First-principles data

crystal & system & functional & partial charge on Hf from IAO population analysis [e] & intrinsic atomic orbital charge on the ethylene glycol ligand [e] & mean net charge per inner-sphere water molecule in the intrinsic atomic orbital basis [e] & IAO charge on the hydroxide ligand [e] & max q$_{IAO}$(H) [e] \\
\hline
[Hf(C$_2$H$_5$O$_2$)(OH)(H$_2$O)$_6$]²⁺ dissolved in water & dodecahedral, singlet, ligand bound by 1 alcohol O, protonated at alcohol O; ligand, in any protonation state: ethylene glycol & ωB97M-V/SMD//B3LYP-D4 with no outer waters & 1.72 & -0.28 & 0.17 & -0.48 & 0.443 \\